r2SCAN+rVV10 run on hexagonal K6OS2 in #189 finished: formation energy per atom = -1.20 eV per atom
DFT-r2SCAN run on tetragonal Ba4Cu7Sc2AlO6 in #139 finished: formation energy per atom = -1.82 eV per atom
DFT-r2SCAN run on LaFeSi in P4/nmm finished: formation energy per atom = -0.48 eV per atom
DFT-r2SCAN run on orthorhombic CaCdHf2O6 in #26 finished: formation energy per atom = -3.21 eV per atom
DFT-HSE06 run on orthorhombic Ca3Mg21Ti4O32 in #65 finished: formation energy per atom = -2.86 eV per atom
DFT-r2SCAN run on tetragonal Mn5Al8 in #87, spin polarization neglected finished: formation energy per atom = -0.01 eV per atom; vs experiment: Mn5Al8 (R3m): formation enthalpy -40.8 kcal/mol (298 K)
DFT-r2SCAN run on tetragonal Ta2Co2AlSb in #122 finished: formation energy per atom = -0.35 eV per atom
DFT-r2SCAN run on K2Ti2O5 in C2/m finished: formation energy per atom = -2.89 eV per atom
DFT-r2SCAN run on monoclinic Hf3Zr2Ti2N8 in #12 finished: formation energy per atom = -1.87 eV per atom
DFT-r2SCAN run on monoclinic V6Rh28Cd7Zn18Si in #8 finished: formation energy per atom = -0.47 eV per atom
DFT-r2SCAN run on cubic Mg12Pt9Zn4 in #216 finished: formation energy per atom = -0.71 eV per atom
r2SCAN+rVV10 run on orthorhombic TaNbO5 in #26 finished: formation energy per atom = -3.00 eV per atom
r2SCAN+rVV10 run on tetragonal CaY2Sb2Te in #139 finished: formation energy per atom = -1.54 eV per atom
DFT-r2SCAN run on orthorhombic Tm3Pt3Ga8 in #71 finished: formation energy per atom = -0.83 eV per atom
DFT-r2SCAN run on U2Zr7C5N4 in Immm finished: formation energy per atom = -1.32 eV per atom
DFT-r2SCAN run on orthorhombic Zn2BeO3 in #44 finished: formation energy per atom = -2.02 eV per atom
DFT-r2SCAN run on tetragonal Sc10Zr5Ru10Ag9Si in #79 finished: formation energy per atom = -0.53 eV per atom
r2SCAN+U run on orthorhombic iron orthosilicate (Fe2SiO4) in #62 finished: formation energy per atom = -2.20 eV per atom; vs experiment: formation enthalpy -2.191 eV/atom (orthorhombic)
DFT-r2SCAN run on monoclinic Sc2TiO5 in #14 finished: formation energy per atom = -3.68 eV per atom
r2SCAN+rVV10 run on BaSrInO3Cl in P4/nmm finished: formation energy per atom = -2.67 eV per atom
r2SCAN+U run on tetragonal copper aluminate (CuAl2O4) in #91 finished: formation energy per atom = -2.61 eV per atom; vs experiment: CuAl2O4 (Fd-3m): formation enthalpy -1823 kJ/mol (298 K)
DFT-r2SCAN run on trigonal Na2CoN in #164 finished: formation energy per atom = -0.12 eV per atom
DFT-r2SCAN run on tetragonal Cu2Cd3Ge4S12 in #82 finished: formation energy per atom = -0.50 eV per atom
DFT-r2SCAN run on orthorhombic barium orthotitanate (Ba2TiO4) in #62 finished: formation energy per atom = -3.27 eV per atom; vs experiment: Ba2TiO4 (P21/c): formation enthalpy -538 kcal/mol (298 K)